First-principles data

## In2Au4AsBi in I4/mmm
r2SCAN results
remark: doubtful
D(E) averaged from about 0.2 eV below to about 0.2 eV above EF: 0.457 states/eV per atom

## ZrTa2C in Cmmm, No. 65
HSE06 results
D(E) averaged from about 0.2 eV below to about 0.2 eV above EF: 0.475 states/eV per atom
mean carrier speed at the Fermi energy: 4.389 10⁵ m/s

## TiHfWC3 in Imm2, No. 44
HSE06 results
D(E) averaged from about 0.2 eV below to about 0.2 eV above EF: 0.239 states/eV per atom

## TiRuIrIn in F-43m, No. 216
r2SCAN+rVV10 results
D(E) averaged from about 0.2 eV below to about 0.2 eV above EF: 0.133 states/eV per atom